As measured, unstrained Rb2Te (phase not stated) has a band gap of 3.3 eV. Within DFT (PBEsol), cubic Rb$_2$Te in #225 (on the lattice of Rb2Se) is found to have a calculated band gap of 2.16 eV.

Within HSE06@PBE, monoclinic Mg$_2$GeSnN$_4$ in #7 (+1% biaxial strain in the (001) plane) is found to have a calculated band gap of 2.69 eV.

Within DFT-LDA, orthorhombic Ru$_5$Rh in #25 (+1.5% uniaxial strain along [100]) is found to have a calculated band gap of 0.00 eV.

rhombohedral Ta$_2$NbVC$_3$ in #160 (at 5 GPa) was studied in DFT (PBEsol), where its calculated band gap equals 0.00 eV.

Within AM05, trigonal Ge$_3$Si$_2$C in #156 (-1.5% biaxial strain in the (0001) plane, other dimensions held) is found to have a calculated band gap of 0.00 eV.

La2LuAl3Se9 in Cmmm (at 6 GPa) was studied in r2SCAN meta-GGA, where its calculated band gap equals 0.00 eV.

In experiments on SiC (P63mc), the band gap is 3.3 eV (2H). 2H-SiC in #186 (started as wurtzite) was studied in mBJ, where its calculated band gap equals 3.32 eV.

Within DFT (PBEsol), monoclinic YSc$_4$GaN$_6$ in #8 (+1% biaxial strain in the (100) plane) is found to have a calculated band gap of 0.32 eV.